Computed values

Cl$_5$K$_3$Mn (I4/mcm, #140) / PET-OMat-S (machine-learned potential) / bulk modulus B$_0$: 13 GPa
ordered Sn$_{1.5}$SiGe$_{0.5}$N$_4$ (Cm, #8), under 10 GPa pressure / DD-RSH-CAM / theoretical E$_g$^dir: 3.100 eV
MoS$_8$SrW$_5$ (P1, #1), under 15 GPa pressure / SCAN+rVV10 / near-Fermi-level density of states (DOS, window half-width ≈ 0.4 eV): 0.411 states/eV per atom
GeMn$_2$Ni$_3$ (P6$_3$/mmc, #194) / HSE12s / theoretical band gap: 0.00 eV
Br$_6$K$_2$LiSc (I4/m, #87), (001) biaxial strain, ε = +1.5% / HSE06 hybrid DFT / V/N: 30.6 Å3/atom
NiZn$_7$ (Fm$\bar{3}$m, #225) / SevenNet-0 (machine-learned potential) / V/N: 13.9 Å3/atom
Ag$_2$BeSSiTe$_3$ (P1, #1) / HSE06 hybrid DFT / V/N: 25.6 Å3/atom
C$_{10}$H$_{18}$Br$_2$N$_4$S$_2$Sn (P$\bar{1}$, #2), under 0.5 GPa pressure / DFT-LDA / theoretical E$_g$^dir: 3.414 eV